HSE06 run on an O vacancy near the interface of amorphous Al2O3 on amorphous InGa3Zn2O8, 3.9 Å into the amorphous InGa3Zn2O8 from interface 2, at a site bonded to 2 Ga + 1 Zn (remark: one site in one model; one charge is only metastable; the glass itself may hold the carrier; a lower structure may be missing; this method missed its lab check) finished: Fermi level above the amorphous InGa₃Zn₂O₈ VBM at which charge states +2 and +1 have equal formation energy = 3.28 eV, E_CBM(a-InGa₃Zn₂O₈) − ε(+2/+1) = -0.42 eV, Fermi level above the amorphous Al₂O₃ VBM at which charge states +2 and +1 have equal formation energy = 2.88 eV, E_CBM(a-Al₂O₃) − ε(+2/+1) = 2.56 eV
TASK run on V_O + N near the interface of a-HfO₂ on a-InGa₃Zn₂O₈, 2.0 Å into the a-HfO₂ from interface 1 (remark: one site in one model; includes a wider rearrangement of the stack; the same calculation in HSE06 missed its lab check) finished: Fermi level above the amorphous InGa₃Zn₂O₈ VBM at which charge states +4 and -1 have equal formation energy = 1.88 eV